## wurtzite MgTe (space group P6_3mc, No. 186)
DFT (r2SCAN) results
hole mass (harmonic mean over directions): 0.509 m_e

## Ag2CO3 (space group P2_1/m, No. 11), uniaxial strain ε = -2.4% along [010]
DFT (r2SCAN) results
remark: doubtful
hole mass (harmonic mean over directions): 1.165 m_e

## Bi2Se3 (space group Pnma, No. 62)
rev-vdW-DF2 results
remark: doubtful
hole mass (harmonic mean over directions): 0.321 m_e
measured: Bi2Se3 (R-3m): hole mass = 0.125 m_e

## hexagonal CdSe, at p = 2 GPa
DFT-PBE results
hole mass (harmonic mean over directions): 0.198 m_e
measured: CdSe (P63mc) at ambient pressure: hole mass = 0.6 m_e (density-of-states)

## HgIn2S4 (space group P-42m, No. 111)
DFT (r2SCAN) results
hole mass (harmonic mean over directions): 0.494 m_e

## PbZnS2 (space group P-6m2)
rev-vdW-DF2 results
hole mass (harmonic mean over directions): 1.330 m_e

## BiSbO4 (space group P2_1/c, No. 14)
DFT-PBEsol results
hole mass (harmonic mean over directions): 1.229 m_e

## perovskite KZnF3 (space group Pm-3m, No. 221), uniaxial [001] strain of +2%, laterally clamped
rSCAN results
remark: doubtful
hole mass (harmonic mean over directions): 1.136 m_e

## Li3TaO4 (space group Pmn21)
DFT-PBEsol results
remark: doubtful
hole mass (harmonic mean over directions): 3.569 m_e

## ordered In0.5Ga0.5N (space group P3m1, No. 156)
WC results
hole mass (harmonic mean over directions): 0.143 m_e

## Ba2TiSnO6 (space group P4/mmm, No. 123), uniaxial [110] strain of +4.5%, laterally clamped
DFT (r2SCAN) results
remark: doubtful
hole mass (harmonic mean over directions): 1.288 m_e

## GeSi2N4 (space group Pm), -3% uniaxial strain along [001], other dimensions held
AM05 results
hole mass (harmonic mean over directions): 1.164 m_e